tin sesquioxide (Sn2O3) in R-3 (+2.4% (0001) biaxial strain) was studied in MVS, where its theoretical lowest direct bandgap equals 2.743 eV.
Within DFT (r2SCAN), GaAlB3N5 in R3m (at 5 GPa) is found to have a theoretical lowest direct bandgap of 4.002 eV.
Within hybrid DFT (HSE06), Al5 In1 N4 Sb2 in R3 (with the lattice vectors of InAl5N4As2) is found to have a theoretical lowest direct bandgap of 1.549 eV.
Mg4ZnO5 (magnesium zinc oxide) in Immm (external pressure of 4 GPa) was studied in hybrid DFT (HSE06), where its theoretical lowest direct bandgap equals 5.659 eV.